LAK on r²SCAN geometries run on low-density amorphous InGaZnO₄ (5.53 g/cm³), O atom (bonded to 2 In, 1 Ga and 1 Zn; 3.60 Å from the defect) at interstitial H (charge +1; as a hydroxyl; nearest metals Zn at 2.3 Å, Zn at 2.4 Å, In at 2.5 Å, Ga at 2.7 Å and Ga at 3.4 Å) (remark: such values missed their lab check; a learned potential made the glass; the sign means little, as η is near 1) finished: quadrupole coupling C_Q of ¹⁷O = 2.45 MHz